{"formula": "bare Rh(100) following fluorine adsorption, 10.5 × 10¹⁴ cm⁻² F added", "case": "1.15 nm² surface cell", "xc": "RPBE//r2SCAN+rVV10", "remark": "r2SCAN+rVV10 missed its lab check on level shifts", "surface work function [eV]": 6.79, "Φ(modified) − Φ(unmodified) [eV]": 1.87}
{"formula": "bare Ru(10-10) following chlorine adsorption, 8.7 × 10¹⁴ cm⁻² Cl added", "case": "0.92 nm² surface cell", "xc": "rev-vdW-DF2//r2SCAN+rVV10", "remark": "r2SCAN+rVV10 missed its lab check on level shifts; r2SCAN+rVV10's magnetism here may be an artefact", "surface work function [eV]": 4.91, "Φ(modified) − Φ(unmodified) [eV]": -0.10}
{"formula": "adlayer of NiCp on Al-terminated Ni2Al3(10-11)", "case": "surface cell area 1.93 nm²", "xc": "rev-vdW-DF2", "Φ at 0.5 adsorbates per nm² [eV]": 3.70, "layer-averaged Bader charge of the adsorbates at a surface density of 0.5 nm⁻² [e]": -1.77, "Φ at 1.0 adsorbates per nm² [eV]": 3.60, "layer-averaged Bader charge of the adsorbates at a surface density of 1.0 nm⁻² [e]": -1.78, "Φ at 1.6 adsorbates per nm² [eV]": 3.53, "layer-averaged Bader charge of the adsorbates at a surface density of 1.6 nm⁻² [e]": -1.78}
{"formula": "Ru2Si", "sg": "Pnma", "case": "free-standing 0.93 nm diameter [010] nanowire, modeled as a periodic Ru14Si7 cell of 21 atoms", "xc": "RPBE on rescaled r2SCAN geometries", "remark": "this method missed its lab check on elements' work functions", "WF [eV]": 4.37}
{"formula": "bare Au(111) following chlorine adsorption, 20.6 × 10¹⁴ cm⁻² Cl added", "case": "0.87 nm² surface cell", "xc": "rev-vdW-DF2//r2SCAN+rVV10", "remark": "a lower structure may exist; a rebuilt layer, which a real surface needn't reach; r2SCAN+rVV10 missed its lab check on level shifts", "surface work function [eV]": 6.82, "Φ(modified) − Φ(unmodified) [eV]": 1.38}